{"formula": "orthorhombic CaFe2O4", "sg": "Pnma", "xc": "hybrid DFT (HSE06)", "calculated band gap [eV]": 2.88, "experiment": "band gap = 1.9 eV (p-type)"}
{"formula": "cubic Co21Sn2B6", "sg": "Fm-3m", "xc": "DFT (r2SCAN)", "largest atomic moment [μB]": 2.13, "magnetisation [T]": 1.08, "size of the spin polarisation at Fermi level [%]": 51, "lead of parallel spins over the best other order [meV per magnetic atom]": 25, "experiment": "saturation moment per atom = 0.514 μB (tau (Cr23C6 type), per Co atom, extrapolated to 0 K and infinite field)"}